We ran r2SCAN+rVV10 on Sc$_{3}$Bi$_{2}$Se in C2/m, No. 12 and found that its bulk modulus is 72 GPa.